Computed values

[r2SCAN on HSE06 geometries] beta-trisilicon tetranitride, Rh dopant on a Si site, charge -2, spin 3/2, about Cs symmetry, nucleus: Rh with 4 N at 2.00 to 2.07 Å, part of the defect and with the most spin (remark: transition-metal guests' couplings missed their lab check; the orbital term is left out, and may be large): isotropic ¹⁰³Rh hyperfine coupling a = 46.9 MHz, axial ¹⁰³Rh hyperfine coupling b (A∥ = a + 2b) = -3.98 MHz